Computed values

PBEsol on HSE06 geometries gives Ba on Hf's site next to Nb on Hf's site in monoclinic HfO2 in P21/c (charge -2, spin 1/2, about C1 symmetry, nucleus: Hf with 7 O at 2.05 to 2.25 Å, 3.49 Å from the atom with the most spin) a net unpaired spin inside the atomic Voronoi polyhedron of 0.004 electrons.